When Cs2Te5 in C2/m is calculated with r2SCAN+rVV10, the Fröhlich phonon emission time of a hot electron is 16.0 fs, the hot-electron cooling rate via polar phonon emission is 0.368 eV/ps, the hot-electron mass is 0.310 m_0, the polar LO-phonon emission time τ_em of hot holes is 20.5 fs, the hot-hole cooling rate due to polar phonons is 0.270 eV/ps and the effective mass of hot holes is 0.480 m_0.
We ran DFT (r2SCAN) on Na2ZnSe2 in I-42d and found that its Fröhlich phonon emission time of a hot electron is 9.7 fs, its hot-electron cooling rate via polar phonon emission is 1.483 eV/ps, its hot-electron mass is 0.222 m_0 and its dielectric factor 1/ε_∞ − 1/ε_0 in the Fröhlich cooling rate is 0.1320.
When ZnSe7 in C2 is calculated with r2SCAN+rVV10, the Fröhlich phonon emission time of a hot electron is 26.8 fs, the hot-electron cooling rate via polar phonon emission is 0.442 eV/ps, the hot-electron mass is 0.930 m_0 and the dielectric factor 1/ε_∞ − 1/ε_0 in the Fröhlich cooling rate is 0.0208.
We ran DFT (r2SCAN) on Li2CdSe2 in R3m and found that its Fröhlich phonon emission time of a hot electron is 14.7 fs, its hot-electron cooling rate via polar phonon emission is 1.920 eV/ps, its hot-electron mass is 0.200 m_0, its polar LO-phonon emission time τ_em of hot holes is 6.6 fs, its hot-hole cooling rate due to polar phonons is 4.290 eV/ps and its effective mass of hot holes is 1.134 m_0.